Simulation summary

We ran PET-OMat-S (machine-learned potential) on cubic hafnium oxide and found that its bulk modulus is 247 GPa. Experimentally, HfO2 (PbCl2 type, Pnma) has a bulk modulus of 340 GPa.
When Al2IBr [C2/m] is calculated with evGW@r²SCAN, the theoretical minimum vertical band gap is 1.917 eV.
We ran PBEsol+DMFT on Al2CCr4Si [No. 187] and found that its largest paramagnetic-state d-shell local moment at long times is 1.240 μ_B, its maximum instantaneous local moment of a d shell is 2.354 μ_B and its quasiparticle mass enhancement 1/Z is 2.001.
When indium monosulfide [No. 58] (+3% [100] uniaxial strain) is calculated with DFT (PBEsol) (remark: doubtful: it relaxed to a cell whose proportions differ from the given one's by over 8%), the effective mass of electrons is 0.25 mₑ. As measured, unstrained InS (orthorhombic, Pnnm) has an electron mass of 0.4 m_e.